Simulation summary

Compound	Symmetry	Case	Theory	Remark	Activation energy for net-transport (non-tracer) diffusion of Ca along the c axis at 300 °C [eV]	log₁₀ of the c-axis Ca diffusivity for net mass transport (not the tracer diffusivity) in cm²/s at 100 °C	log₁₀ of the c-axis Ca diffusivity for net mass transport (not the tracer diffusivity) in cm²/s at 300 °C	log₁₀ of the c-axis Ca diffusivity for net mass transport (not the tracer diffusivity) in cm²/s at 400 °C	pre-exponential factor of the net-transport (non-tracer) diffusion coefficient of Ca along the c axis [cm²/s]	Activation volume for net-transport (non-tracer) diffusion of Ca along the c axis [atomic volumes]
CaSi (calcium monosilicide)	#63	Ca-rich by 0.2 at.%	r²SCAN + transition-state theory with r²SCAN vibrations	this method missed its lab check on diffusion in compounds; uses lower magnetic states in which it wasn't relaxed; a lower path may exist	1.46	-27.6	-19.9	-18.1	8e-08	-0.77